DFT results

Formula & Space group & System & Functional & Remark & Result \\
\hline
Y7Sc7Te2Se12 & P1 & close pair & DFT-PBEsol & - & mean density of states in a window of roughly ±0.4 eV centred on EF 0.554 states/eV per atom \\
Ba3Zn2P4 & C2/m & (010) surface, 8.6 Å film & DFT-HSE06 & - & E_vac − E_VBM 2.91 eV \\
Nb9Mo7 & Pm-3m & W substituting for Nb (next to 8 Nb), 1 in 18 & r2SCAN+SOC & - & mean density of states in a window of roughly ±0.4 eV centred on EF 0.686 states/eV per atom \\
Fe5Co3 & #166 & Cu-on-Fe substitution (next to 8 Fe), substitution level 1/20 & SOGGA & - & mean density of states in a window of roughly ±0.4 eV centred on EF 0.698 states/eV per atom; spin polarization near EF -49.13 %; total spin magnetic moment of the cell 71.61 μ_B; max. atomic spin moment ms 2.741 μ_B \\
LaMn2GeSi & #107 & Cr-on-Mn substitution, substitution level 1/10 & DFT-r2SCAN & - & mean density of states in a window of roughly ±0.4 eV centred on EF 0.527 states/eV per atom; spin polarization near EF -37.61 %; total spin magnetic moment of the cell 38.99 μ_B; max. atomic spin moment ms 3.937 μ_B \\
Hf3VS2Se6 & Cm & - & r2SCAN+D3(BJ) & - & volume per atom 23.4 Å³/atom \\
SrPtO3 & Cmcm & neutral O vacancy (4-fold site), 30-atom cell, from the pure elements & DFT (LDA) & doubtful: it includes the strain energy of another functional's geometry & formation enthalpy 3.62 eV \\
Ti6CoGa2 & P-62m & - & DFT (LDA) & - & bulk modulus B0 146 GPa \\